Simulation summary

At the HSE06, on the structure from r²SCAN+U, of the electrons alone, at long wavelengths level, NiMg3O4 [Pm-3m, no. 221] shows a refractive index in HSE06 of 1.882 and a birefringence in HSE06 of 0.000.